formula  space group  system  functional  remark  result
zinc-blende aluminium arsenide  No. 216  As-site Si, chemical potentials referenced to the elemental phases  rev-vdW-DF2 with HSE06 band edges  not checked against measurements  formation energy with Fermi level in mid gap 1.79 eV; most stable charge with Fermi level in mid gap -1 e
amorphous InGaZnO4 (cooled at 3 K/ps)  -  O atom (bonded to 2 In and 1 Ga; 3.97 Å from the defect) at interstitial H (charge +1; as a hydroxyl; nearest metals Zn at 2.4 Å, Zn at 2.5 Å, In at 2.7 Å, Ga at 2.7 Å and Zn at 2.8 Å)  LAK on r²SCAN geometries  such values missed their lab check; a learned potential made the glass; includes a lasting rearrangement of the glass  quadrupole coupling C_Q of ¹⁷O 4.90 MHz
Ga-doped, O-deficient tetragonal Hf0.5Zr0.5O2 (P42/nmc) with Ga on 6.25% of cation sites and compensating vacancies on 1.56% of O sites  -  fully relaxed Hf15Zr15Ga2O63 supercell, one special quasi-random structure  r²SCAN+rVV10  this method missed its lab check; linear only in small fields  mean static permittivity (at fixed strain) 54.2; lowest principal static permittivity (at fixed strain) 18.7; middle principal static permittivity (at fixed strain) 61.0; highest principal static permittivity (at fixed strain) 83.0
gas-phase reaction BCl2(NEt2) → BCl2(NHEt) + C2H4  -  -  ωB97M-V//PBE0-D3(BJ)  not checked against measurements  reaction enthalpy at 298 K 78.9 kJ/mol; Gibbs energy of reaction at 298 K and 1 bar 26 kJ/mol; Gibbs energy of reaction at 500 K and 1 bar -11 kJ/mol; Gibbs energy of reaction at 700 K and 1 bar -47 kJ/mol
(101) surface of α-cristobalite SiO2 with Si-CH3 groups at a coverage of 4.9 nm⁻²  -  O atom (bonded to C and Si of the surface) of reacted atomic O (turned into CH3O (with CH3 from the slab, on Si)), adsorbed at a surface density of 0.61 × 10¹⁴ per cm²  r²SCAN ΔSCF on r²SCAN+rVV10 geometries  not checked against measurements; other products may be lower  core-level O 1s binding-energy shift (relative to O bonded to 2 H in gaseous H2O) -2.60 eV; initial-state part of the O 1s shift (relative to O bonded to 2 H in gaseous H2O) -0.18 eV; final-state (screening) part of the O 1s shift (relative to O bonded to 2 H in gaseous H2O) -2.42 eV
entrance-channel complex of the gas-phase CH3CH2OH + Si(OCH3)(OSiH3)3 → Si(OH)(OSiH3)3 + CH3CH2OCH3 reaction  -  singlet; second reactant: a molecular model of a methoxy group; surface modeled: silica  ωB97X-D3(BJ)  -  entropy at 298 K and 1 bar relative to the separated reactants -187.3 J/(mol K); total Hirshfeld charge on the first reactant's atoms 0.11 e
bare m-HfO2(-111) surface  -  surface Hf atom (bonded to 6 O, and to O and C of the adsorbate; 0.9 Å below the adsorbate-free surface's top heavy atom) beside intact adsorbed CO2, adsorbed at a surface density of 0.76 × 10¹⁴ per cm²  r²SCAN ΔSCF on r²SCAN+rVV10 geometries  its lab check passed, but had no case like this; its calibration, in a metal, may not carry over; less sure for a transition metal in a compound  core-level Hf 4f7/2 binding energy (from the vacuum level of the adsorbate-free surface, calibrated to one measured line) 21.87 eV
4H-carborundum  -  pair made of Si-site As and C-site O, 4H polytype, charge +2, spin 1/2, on the hexagonal site of C and the quasi-cubic site of Si, about Cs symmetry, nucleus: O with 3 Si at 1.84 to 1.85 Å, part of the defect, 2.56 Å from the atom with the most spin  HSE06  -  principal ¹⁷O hyperfine value (smallest in size) -94.0 MHz; principal ¹⁷O hyperfine value (middle in size) -94.0 MHz; principal ¹⁷O hyperfine value (largest in size) -136 MHz; core-polarization part of the isotropic ¹⁷O hyperfine coupling 10.4 MHz
slab of Si(001) with an otherwise unterminated 2×1 surface  -  band of the bend of SiH bonded to three Si (2 modes per cell) at the reacting site before the step Cl* + H* → HCl(g) (at the two atoms of one dimer (Si-Cl and Si-H)), cell covering 2.4 square nanometres  r²SCAN+rVV10  not checked against measurements; this method's intensities are noisy on Si and Ge, and weak ones by twofold or more  infrared intensity (per cell, field normal to the surface) 0.4 km/mol
bixbyite indium sesquioxide  No. 206  In-site Mn, charge 0, spin 2, on the In site with 6 O at a mean 2.19 Å, about C2 symmetry, nucleus: Mn with 6 O at 1.93 to 2.30 Å, part of the defect and with the most spin  DD-PBE0 on HSE06 geometries  -  net spin on the atom (in its Voronoi cell) 3.871 electrons
cyclo[CCHCHCHCH] adsorbed on Ru(10-15)  -  -  r²SCAN+rVV10//rev-vdW-DF2  the same calculation in rev-vdW-DF2 missed its lab check  formation energy (against CH4(g) and H2(g)) 4.06 eV
substrate-free Hf0.5Zr0.5O2 film 8 cation layers thick, cut parallel to the (010) plane of the non-polar Pbcn crystal  -  indexing cell: 4.9 × 5.7 × 5.2 Å, cation order: alternating Hf/Zr planes, adsorbates: none  r²SCAN+rVV10  the same calculation in HSE06 missed its lab check; the k-mesh can miss a band edge  ionisation energy (from the bulk band edge, face with the higher vacuum level) 8.09 eV; ionisation energy (from the bulk band edge, face with the lower vacuum level) 7.61 eV
bare Cu(111)  -  reaction [C6H3N3]H* + RuO4 → [C6H3N3]ORuO2(OH)* at a full inhibitor layer of benzotriazole (bound by benzotriazole → C6H4N3* + ½ H2; 4.7 per nm²), 1.48 nm² cell, gas at 10 Pa  transition-state theory on rev-vdW-DF2//r²SCAN+rVV10  not checked against measurements; from a constrained structure, not a true saddle; the adsorbed precursor is ionized, so this holds only at about one per cell; with estimated vibrations  Arrhenius activation energy of the reaction from the adsorbed state (250 °C) 0.74 eV; log10 of the rate constant of the reaction from the adsorbed state in s⁻¹ (250 °C) 5.1
Ir(C2H5)(CO)3* dissociation into Ir(CO)3* and C2H5* on the Al/Ir-terminated IrAl(110) surface  -  -  RPBE//rev-vdW-DF2  -  activation barrier from the adsorbed reactant 1.32 eV
C occupying an interstitial site at the coincidence-site-lattice (CSL) interface of tetragonal WSi2(110) and WC-structured TaN(0001) with Ta termination  -  most favorable segregation site, 1 solute per 0.71 nm², supercell with 4:9 surface cells, rotation angle 0.2°, in-plane strains in TaN of 3.1% and 2.3%  r2SCAN  an idealized interface, with no sites tried inside the TaN  shortest C-Si distance from the solute 1.94 Å; shortest C-Ta distance from the solute 2.04 Å; shortest C-W distance from the solute 2.10 Å; Bader charge of the C solute -2.02 e; Voronoi volume of the C solute 10.1 Å³
gaseous AlH2(NMe2)⁻  -  doublet, anion of: (dimethylamido)dihydridoaluminium  ωB97X-D3(BJ)  the ion is at best metastable  Al-H distance (center to ligand) 1.632 Å; Al-N distance 1.855 Å; H-Al-H angle 115 degrees; H-Al-N angle 108 degrees
CHC adsorbed on Rh(111) with an N precoverage of 4.0 nm⁻²  -  1.01 nm² of surface per periodic cell  RPBE//rev-vdW-DF2  the same calculation in rev-vdW-DF2 missed its lab check on clean surfaces  formation energy (against CH4(g) and H2(g)) 3.56 eV; change in adsorption energy from the clean surface (positive if weaker) 0.36 eV
one Br atom on free-standing monovacancy (V_C) graphene  -  -  rev-vdW-DF2 on r²SCAN+rVV10 geometries  r2SCAN+rVV10 missed the one such barrier measured; the atom probably desorbs more easily than it passes; partly strain, at r2SCAN+rVV10's lattice constant  barrier to pass through the sheet from where it lands 5.53 eV
gas-phase dissociative electron attachment e⁻ + MePO3H2 → CH3PO2OH⁻ + H  -  parent molecule: methylphosphonic acid  PBE0-D3(BJ)//ωB97X-D3(BJ)  not checked against measurements  thermochemical threshold energy at 0 K 0.88 eV
interstitial O atom at the asymmetrical (3 -4 0)/(2 -11 10) boundary of a Σ75 (52.2°) bicrystal of CsCl-type RuAl  -  number 1 of 127 candidate sites, most stable first, ranked by a machine-learned force field, solute areal density 0.75 nm⁻²  r2SCAN  -  shortest O-Al distance 1.78 Å; Bader charge of the O solute -1.50 e; Voronoi volume of the O solute 11.8 Å³
amorphous In-Ga-Zn oxide (In:Ga:Zn = 1:2:1)  -  Ga atom (neighbours O at 1.83, 1.85, 1.87 and 1.87 Å; nearest metal Zn at 2.87 Å; 2.39 Å from the defect) at interstitial H (charge +1; as a hydroxyl; nearest metals Ga at 2.4 Å, Zn at 2.7 Å, In at 2.7 Å, Ga at 2.8 Å and In at 3.0 Å)  r2SCAN  such values missed their lab check; a learned potential made the glass  quadrupole coupling C_Q of ⁷¹Ga 22.7 MHz; field-gradient asymmetry η 0.67
SiI2N(CH3)2 adsorbed on Si-terminated C49-TiSi2(021) (axes a < c < b)  -  -  rev-vdW-DF2  some starts fell apart, so it may be short-lived  shortest bond from adsorbate N to surface Si 2.00 Å; shortest bond from adsorbate Si to surface Ti 2.46 Å; shortest bond from adsorbate Si to surface Si 2.72 Å; shortest bond from adsorbate I to surface Si 2.69 Å; shortest bond from adsorbate I to surface Ti 2.95 Å; longest C-N bond length within the adsorbate 1.49 Å
the aqueous cleavage of the Si-F bond of Si(OH)3-F by H3PO4  -  3 further explicit waters, etchant at 1 mol/L, associative path  ωB97M-V/C-PCM//B3LYP-D4  this method missed its lab check  Gibbs energy of the reactant complex relative to the separated reactants (25 °C) 7.0 kJ/mol; Gibbs energy of the first transition state relative to the separated reactants (Si-O forms, 25 °C) 26.8 kJ/mol; Gibbs energy of the intermediate relative to the separated reactants (adduct, 25 °C) 25.8 kJ/mol; Gibbs energy of the second transition state relative to the separated reactants (Si-F breaks and H transfer, 25 °C) 71.1 kJ/mol; Gibbs energy of the product complex relative to the separated reactants (25 °C) 35.5 kJ/mol
Co2LaB2  No. 139  DFT-r2SCAN optimised crystal structure  LAK  -  mean Fermi velocity 4.42 ×10⁵ m/s
the reaction Hacac* → acac* + H* on Mo(321)  -  Hacac: acetylacetone (enol), acac: acetylacetonate  harmonic transition-state theory on RPBE//rev-vdW-DF2  -  log10 of the forward rate constant in s⁻¹ (200 °C) 8.4; log10 of the forward rate constant in s⁻¹ (300 °C) 9.2; log10 of the forward rate constant in s⁻¹ (400 °C) 9.8; log10 of the backward rate constant in s⁻¹ (300 °C, per site at unit coverages) -0.4; log10 of the reaction probability per collision from the gas (300 °C) 0.0
ZnF2(110) facet  -  reaction Zn* + 2 F* + 2 CH4(g) → Zn vacancy + Zn(CH3)2(g) + 2 HF(g) at a top Zn atom (originally bonded to 5 F), simulation cell with a 1.65 nm² cross-section parallel to the surface  RPBE//r²SCAN+rVV10  r2SCAN+rVV10 missed its lab check on which materials etch  overall reaction energy per atom removed 3.52 eV
amorphous organosilicate dielectric (SiCOH) with a CH2 bridge fraction of 0.25 (model composition Si32C16O48H32)  -  one Xe atom, most stable location in one simulation box, center-to-nearest-atom distance in undisturbed glass: 3.41 Å, shortest contact: Xe···H 3.42 Å  r²SCAN+rVV10  not checked against measurements; the glass is a bond-switching model  solution energy (from the free gas, negative if bound) -0.39 eV; zero-point correction to the solution energy 0.00 eV
Ag3Ca5  No. 140  DFT-r2SCAN optimised crystal structure  PBEsol + Boltzmann transport with a constant mean free path  the same calculation in r2SCAN missed its lab check  ordinary weak-field Hall coefficient at 295 K (negative if electron-like) (field along a) -7.43 ×10⁻¹⁰ m³/C; ordinary weak-field Hall coefficient at 295 K (negative if electron-like) (field along c) 0.082 ×10⁻¹⁰ m³/C; ordinary weak-field Hall coefficient at 295 K (negative if electron-like) (averaged over directions) -4.92 ×10⁻¹⁰ m³/C
nickel monohydride (NiH)  No. 225  -  rev-vdW-DF2  -  highest phonon frequency, without LO-TO splitting 876 cm-1; zero-point energy 0.077 eV/atom; vibrational entropy at 298 K per mole of formula units 35.9 J/(mol K)
isolated Hf⁰–Ta⁰ atom pair  -  lowest electronic state found, unrestricted calculation  scalar-relativistic r²SCAN  -  expectation value of S² (0.4 Å apart) 0.76; expectation value of S² (0.45 Å apart) 8.76; expectation value of S² (0.5 Å apart) 0.75; expectation value of S² (0.6 Å apart) 0.76; expectation value of S² (0.7 Å apart) 0.75; expectation value of S² (0.8 Å apart) 0.75
gallium(III) nitride (GaN)  No. 186  ordered alloy with Al on 1 of 4 Ga sites, wurtzite phase, neutral P3m1 Ga3AlN4 cell with complete (0001) layers of Al, sheared on the (10-10) plane in the [-12-10] direction, remaining stresses relaxed to zero  PBEsol  -  true shear stress (at 1.4% shear strain) 1.55 GPa; true shear stress (at 3.5% shear strain) 3.86 GPa; true shear stress (at 7% shear strain) 7.54 GPa; true shear stress (at 10.5% shear strain) 10.9 GPa; true shear stress (at 14% shear strain) 13.8 GPa; true shear stress (at 17.5% shear strain) 16.2 GPa
a 2-atom W cluster on TiN(111), with a full layer of NH in the places of the next N  -  unreacted with the surface  RPBE  the same calculation in r2SCAN+rVV10 missed its lab check; rests on an intact structure that is metastable against reacting with the surface; an idealized termination  energy of the heaped or upright form less the flat-lying form 0.84 eV